Computed values

- InGaZnO$_{4}$ in the amorphous phase, O atom (bonded to 2 In and 1 Zn; 3.53 Å from the defect) at an O vacancy (charge +2; the missing O was bonded to 2 In, 1 Ga and 1 Zn; nearest metals Ga at 2.1 Å, In at 2.4 Å, Zn at 2.6 Å, In at 2.8 Å and Zn at 3.2 Å): r2SCAN (remark: not checked against measurements; a learned potential made the glass; includes a lasting rearrangement of the glass; without the cell's charged background, about 0.2 eV higher per unit of positive charge; with the core hole its sign may differ) initial-state O 1s binding-energy shift (relative to its element's mean in the defect-free film) -0.46 eV, initial-state O 1s binding-energy shift (relative to the same atom without the defect) -0.18 eV
- α-cristobalite SiO$_{2}$(101) surface with a single-silanol density of 4.9 nm⁻², reaction O-HfBr3* + H2O + H2O → O-HfBr2(OH)* + HBr + H2O (co-reactant's ligand exchange; following O-H* + HfBr4 → O-HfBr3* + HBr; the grafted Hf is bonded to one O and one OH of the surface), surface cell area 1.63 nm²: r²SCAN+rVV10 (remark: the saddle covers only part of the step) Bader charge of the reacting Hf atom at the transition state 2.56 e, Bader charge of the reacting Br atom at the transition state -0.69 e